Computed values

* F-terminated m-HfO2(-111) (18.3 F nm⁻²), surface F atom (bonded to Hf; 0.5 Å below the adsorbate-free surface's top heavy atom) beside intact adsorbed H2O, adsorption density 0.76 nm⁻²: r2SCAN ΔSCF on r2SCAN+rVV10 geometries (remark: its lab check passed, but had no case like this; the surface is metastable, as it has a lower form; a bond of the surface opens) F 1s core-level binding energy (CLBE, from the surface's pre-adsorption vacuum level, aligned to one measured peak) 691.20 eV